{"compound": "RhPb2", "space_group": "I4/mcm", "system": "(101) surface, 4.4 Å film", "method": "GGA-PBEsol", "average nearest-neighbor distance [Å]": 2.739, "slab thickness d between the centres of the outermost atoms [Å]": 3.057, "shortest interatomic distance d_min [Å]": 2.726}
{"compound": "Sr3HfTaNbO9", "space_group": "Amm2", "method": "GGA-PBEsol", "formation energy per atom [eV atom⁻¹]": -3.1}
{"compound": "Mg2Ge", "system": "(111) film, about 11 Å thick, with Sn for the outermost Mg", "method": "GGA-PBEsol", "work function φ [eV]": 4.0}
{"compound": "MgZn2S3", "space_group": "R3m", "system": "Ga substituting for Zn (site 1 of 2), 1 in 8", "method": "GGA-PBEsol", "substitution energy [eV]": 1.5}